Computed values

## orthorhombic Y3SbO7 in Cmcm, Ir dopant on a Sb site, substituted fraction x = 1/4
DFT-HSE06 results
lattice parameter a: 7.405 Å
b: 10.46 Å
lattice parameter c: 7.417 Å
average of the 6 shortest interatomic distances from the doping site: 1.951 Å
ΔV/V (per-atom volumes): -0.531 %

## trigonal Hf3ZrS5Se3 in P3m1, vanadium dopant on a Hf site (site 2 of 3), substituted fraction x = 1/9
r²SCAN+D3(BJ) results
remark: doubtful: the moment doesn't fit the electron count, so bands are partly filled on this k-mesh
net spin magnetisation per cell: 1.224 Bohr magnetons
maximum site-projected spin moment: 1.362 Bohr magnetons

## 1T-PtTe2, Ge dopant on a Te site, substituted fraction x = 1/18
DFT-PBEsol results
DOS near E_F (about ±0.4 eV): 0.351 states/eV per atom

## K2AcLaS4 in P2/m
MS-PBEl results
computed widest band gap in the vicinity of the Fermi level: 3.142 eV
computed highest occupied to lowest unoccupied eigenvalue gap: 3.142 eV

## orthorhombic ZrPdIn2 in Cmcm
DFT-r2SCAN results
ΔE_f: -0.49 eV/atom

## tetragonal CuSn4 (101) surface in P4/nbm, 4.3 Å thick
DFT (LDA) results
DOS near E_F (about ±0.2 eV): 0.429 states/eV per atom

## monoclinic In8PAs7 in Cm, Sb dopant on an As site (site 4 of 7), substituted fraction x = 1/21
DFT-PBEsol results
ΔE_sub: 0.38 eV

## tetragonal MgCd4S5 (100) surface in I-4m2, 4.1 Å thick
N12-SX results
computed E_g^dir: 3.304 eV